Computed values

scalar-relativistic CCSD(T) run on isolated K⁰–Pb⁰ atom pair, lowest-energy state found, separate α and β spatial orbitals (remark: unlike r2SCAN's) finished: difference between the numbers of majority- and minority-spin electrons at 0.6 Å = 3
B3LYP-D4/C-PCM run on aqueous cleavage of the Si-O bond of Si(CH3)3-OSi(OH)3 (a cluster model of a silylated oxide or low-k film) by NH3, 3 additional explicit water molecules, 1 M etchant, direct pathway without adduct formation (remark: this method missed its lab check) finished: ΔG(lower → upper point) at T = 25 °C using the barrier-determining pair from ωB97M-V = 104.5 kJ/mol
B2GP-PLYP-D3(BJ)//ωB97X-D3(BJ) run on ZrCl(OH) + OH dissociation channel of the isolated ZrCl(OH)2 molecule (remark: not checked against measurements; a ground state's spin is unsure) finished: bond dissociation energy at 0 K = 5.73 eV
rev-vdW-DF2 run on sublimation Al2(OtBu)2(Me)2Cl2(s) → Al2(OtBu)2(Me)2Cl2(g), molecular solid, space group: P21/c, formula units per primitive cell: 2, packing: hypothetical, from the Ga analog (remark: this method missed its lab check on differences between like compounds; this functional's sublimation energies depend on the pseudopotentials) finished: magnitude of the static lattice energy (vibrations neglected) = 103.5 kJ/mol, enthalpy of sublimation at 298 K, estimated as the static sublimation energy minus 2RT = 98.6 kJ/mol, negative of the intermolecular contribution to the lattice energy (−U_inter) = 106.1 kJ/mol, energy change upon gas-phase geometry optimization of a molecule extracted from the crystal = -2.6 kJ/mol